First-principles data

WFePt2 (space group P4/mmm), (110) surface, 3.8 Å film; PBEsol; surface energy σ 2.67 J/m²
CrNi2(001) (space group I4/mmm), d_slab = 21.3 Å; PBEsol; surface energy σ 2.59 J/m²
BaSrPtO3(100) (space group C2/m), d_slab = 19.4 Å; AM05 (remark: doubtful: it includes the strain energy of another functional's geometry); surface energy σ 0.57 J/m²
PbS (lead(II) sulfide) (space group P21/m), (010) face, d_slab = 6.0 Å; r2SCAN; surface energy σ 0.42 J/m²
CaMg5As4 (space group P-3m1), (11-20) surface, 6.4 Å film; PBEsol; surface energy σ 0.90 J/m²
CuAl3(11-20) (space group R-3m), d_slab = 7.0 Å; HSE06 (remark: doubtful: it includes the strain energy of another functional's geometry); surface energy σ 1.04 J/m²
AuCu(100) (space group I41/amd), d_slab = 11.3 Å; EAM (force field); surface energy σ 1.45 J/m²
Zr2N2O(001) (space group C2/m), d_slab = 13.4 Å; r2SCAN; surface energy σ 2.64 J/m²
Ti2RhS4 (space group C2/m), (001) surface, 10.4 Å film; PBEsol; surface energy σ 1.65 J/m²
BeZn3Se4(11-20) (space group R3m), d_slab = 3.9 Å; HSE06; surface energy σ 0.25 J/m²
Mg3Bi2 (magnesium bismuthide) (space group R-3c), (0001) face, d_slab = 17.2 Å; WC (remark: doubtful: it includes the strain energy of another functional's geometry); surface energy σ 0.40 J/m²
TaIrAl(10-10) (space group P-62m), d_slab = 19.3 Å; PBEsol; surface energy σ 2.80 J/m²
In2MnZr2S6 (space group C2/m), (010) surface, 5.4 Å film; AM05 (remark: not the ground state; doubtful: it includes the strain energy of another functional's geometry); surface energy σ 1.04 J/m²
RuIr3(10-11) (space group P63/mmc), d_slab = 9.6 Å; SG4 (remark: doubtful: it includes the strain energy of another functional's geometry); surface energy σ 3.29 J/m²
Hf2Pt3(001) (space group I4/mmm), d_slab = 14.6 Å; PET-OMAD-S (machine-learned potential); surface energy σ 1.95 J/m²
Nb2CSi(11-20) (space group P63/mmc), d_slab = 8.0 Å; rev-vdW-DF2 (remark: doubtful: it includes the strain energy of another functional's geometry); surface energy σ 2.75 J/m²